First-principles data

tetragonal Co2FeZn [P4/mmm] was studied in DFT (PBEsol), where its lowest optical phonon at the zone centre (negative if imaginary) equals 95.62 cm⁻¹.

monoclinic AgCuGa2Te3S [Cm] was studied in r2SCAN meta-GGA, where its lowest optical phonon at the zone centre (negative if imaginary) equals 43.38 cm⁻¹.